{"formula": "interstitial Tl impurity in carbon-doped silicon oxide (SiCOH) with 2 CH3 per 3 Si", "case": "defect charge +1, ensemble average over cells", "xc": "r2SCAN+rVV10 on r2SCAN geometries", "remark": "not checked against measurements; the glass is a bond-switching model", "E_m (10 Å, from lowest-energy site) [eV]": 0.86}
{"formula": "interstitial Mo impurity in carbon-doped silicon oxide (SiCOH) with 2 CH3 per 3 Si", "case": "defect charge 0, ensemble average over cells", "xc": "r2SCAN+rVV10 on r2SCAN geometries", "remark": "not checked against measurements; the glass is a bond-switching model; a saddle is unconfirmed; an electronic state is unsure", "E_m (10 Å, from lowest-energy site) [eV]": 2.27}